First-principles data

An In atom (in C5H8InO3; bonded to 3 O, and to 2 O of the surface) of the adsorbed product of the step O-In(acac)2* + H2O → O-In(OH)(acac)* + Hacac (earlier: In(acac)3 binds at O-H and loses acac as Hacac) on amorphous InGaZnO4 with 6.9 OH per nm² (coverage 0.86 per nm²) was studied in PBEsol ΔSCF on r²SCAN+rVV10 geometries (remark: not checked against measurements; one small patch, and a learned potential made the glass; the surface is metastable, as it has a lower form; the product may have lower forms), where its core-level In 3d5/2 binding-energy shift (relative to In bonded to 6 O in gaseous In(acac)3) equals -0.21 eV.